{"formula": "surface-bound Al(CH3CH(CH3)O)I on the (110) facet of Al3Ti terminated by aluminum atoms", "xc": "rev-vdW-DF2", "Al-I bond length within the adsorbate [Å]": 2.57}
{"formula": "pristine RuAl(110)", "case": "C atom (bonded to 3 H and N) of intact adsorbed HNEtMe, coverage 1.00 per nm²", "xc": "r²SCAN ΔSCF on r²SCAN+rVV10 geometries", "remark": "its lab check passed, but had no case like this", "core-level C 1s binding energy (from the Fermi level, calibrated to one measured line) [eV]": 285.78}